Computed values

LDA gives the (110) face of L10 PdHg (10.6 Å slab) a mean nearest-neighbour distance of 2.766 Å, a film thickness t from the outermost nuclear positions of 8.742 Å and a min. internuclear distance of 2.699 Å. PBE gives the (100) surface of Ni2GeSi (space group Pmn21) (8.5 Å film) a mean nearest-neighbour distance of 2.298 Å, a film thickness t from the outermost nuclear positions of 6.918 Å and a min. internuclear distance of 2.245 Å. PBEsol gives the (11-20) surface of TiSiC2 (space group R3m) (4.8 Å film) a mean nearest-neighbour distance of 1.875 Å, a film thickness t from the outermost nuclear positions of 3.334 Å and a min. internuclear distance of 1.804 Å. PBE gives the (0001) face of β-MoSi2 (space group P6222) (11.0 Å slab) a mean nearest-neighbour distance of 2.509 Å, a film thickness t from the outermost nuclear positions of 8.902 Å and a min. internuclear distance of 2.454 Å. PBEsol gives the (110) face of Mg3Zn2O5 (space group I4/mmm) (4.2 Å slab) a mean nearest-neighbour distance of 2.101 Å, a film thickness t from the outermost nuclear positions of 2.258 Å and a min. internuclear distance of 2.096 Å. PBE gives the (11-20) surface of CdHgAsI (space group R3m) (4.6 Å film) a mean nearest-neighbour distance of 2.602 Å, a film thickness t from the outermost nuclear positions of 3.152 Å and a min. internuclear distance of 2.514 Å. PBE+D3(BJ) predicts that a nanosheet of As2Se3 (space group P21/c) (3-layer slab) has a mean nearest-neighbour distance of 2.430 Å, a z_max − z_min of the atomic positions of 12.92 Å and an average spacing between adjacent layers of 4.874 Å. PBE gives the (0001) face of ScAu3 (space group P63/mmc) (12.0 Å slab) a mean nearest-neighbour distance of 2.885 Å, a film thickness t from the outermost nuclear positions of 9.642 Å and a min. internuclear distance of 2.844 Å. PBE+D3(BJ) gives a nanosheet of SiTe2 (space group P-3m1) (2-layer slab) a mean nearest-neighbour distance of 2.710 Å, a z_max − z_min of the atomic positions of 9.827 Å and an average spacing between adjacent layers of 6.566 Å. PBE+D3(BJ) predicts that a sheet of W2MoS3Se3 (space group Cm) (1 layer) has a mean nearest-neighbour distance of 2.445 Å, a z_max − z_min of the atomic positions of 3.445 Å, a unit cell dimension a of 3.221 Å and a cell length b of 16.70 Å. PBE gives a (010)-oriented slab of TiSi (thickness of about 7 Å, with substitution of the outermost Si by C) a mean nearest-neighbour distance of 2.023 Å, a z_max − z_min of the atomic positions of 4.964 Å and a substituent–host nearest-neighbor distance in the film of 1.918 Å. PBE gives the (010) surface of Ni3In2Sb2 (space group Cm) (4.1 Å film) a mean nearest-neighbour distance of 2.529 Å, a film thickness t from the outermost nuclear positions of 2.864 Å and a min. internuclear distance of 2.480 Å. PBE predicts that the (11-20) face of Li2F (space group P-3m1) (5.8 Å slab) has a mean nearest-neighbour distance of 1.864 Å, a film thickness t from the outermost nuclear positions of 4.251 Å and a min. internuclear distance of 1.831 Å. PBE gives the (010) face of SnGe2N4 (space group P21/m) (6.4 Å slab) a mean nearest-neighbour distance of 1.849 Å, a film thickness t from the outermost nuclear positions of 5.497 Å and a min. internuclear distance of 1.762 Å. PBE+D3(BJ) gives a nanosheet of TiSn2SSe5 (space group Cm) (2-layer slab) a mean nearest-neighbour distance of 2.597 Å, a z_max − z_min of the atomic positions of 9.213 Å and an average spacing between adjacent layers of 5.976 Å. PBE gives a (10-10) film of MgTe (about 7 Å thick, with S for the outermost Te) a mean nearest-neighbour distance of 2.761 Å, a z_max − z_min of the atomic positions of 4.927 Å and a substituent–host nearest-neighbor distance in the film of 2.692 Å. PBEsol gives the (10-10) surface of ScNbC2 (space group R-3m) (5.5 Å film) a mean nearest-neighbour distance of 2.049 Å, a film thickness t from the outermost nuclear positions of 4.478 Å and a min. internuclear distance of 1.940 Å. PBE gives the (11-20) face of GeSnC2 (space group R3m) (6.8 Å slab) a mean nearest-neighbour distance of 1.771 Å, a film thickness t from the outermost nuclear positions of 5.849 Å and a min. internuclear distance of 1.313 Å. LDA predicts that the (111) face of face-centered cubic Au (9.3 Å slab) has a mean nearest-neighbour distance of 2.860 Å, a film thickness t from the outermost nuclear positions of 7.041 Å and a min. internuclear distance of 2.854 Å. PBE predicts that the (001) face of stishovite (SiO2) (space group P42/mnm) (8.1 Å slab) has a mean nearest-neighbour distance of 1.705 Å, a film thickness t from the outermost nuclear positions of 7.019 Å and a min. internuclear distance of 1.669 Å. PBE+D3(BJ) predicts that a sheet of 3R-MoSe2 (space group R3m) (4 layers) has a mean nearest-neighbour distance of 2.527 Å, a z_max − z_min of the atomic positions of 22.38 Å and an average spacing between adjacent layers of 6.344 Å. r²SCAN gives the (100) face of Y2Pd2Pb (space group P4/mbm) (11.6 Å slab) a mean nearest-neighbour distance of 2.860 Å, a film thickness t from the outermost nuclear positions of 9.895 Å and a min. internuclear distance of 2.760 Å. PBEsol gives the (11-20) face of LuCuNI (space group P3m1) (7.4 Å slab) a mean nearest-neighbour distance of 2.121 Å, a film thickness t from the outermost nuclear positions of 6.860 Å and a min. internuclear distance of 1.806 Å. rVV10 predicts that a nanosheet of CdCl2-type CoCl2 (number of layers: 1) has a mean nearest-neighbour distance of 2.456 Å, a z_max − z_min of the atomic positions of 2.690 Å and a unit cell dimension a of 3.559 Å.